Calculated properties

At the PBEsol (partly with r²SCAN force constants) + T-matrix and Boltzmann transport level, Be substituting for C in 4H-carborundum (polytype 4H, site C(k), defect charge +4, Be relaxed off-site (akin to interstitial + adjacent vacancy), scattering by free carriers excluded, direction-averaged) (remark: the same calculation in r2SCAN missed its lab check on dopants that give free carriers; the defect's scattering is probably a little low; rough, as it's largely extrapolated to long waves; from a small supercell, whose images affect the defect strongly) shows a κ_lat(300 K) at a defect concentration of 1×10²¹ cm⁻³ of 77.5 W/m·K.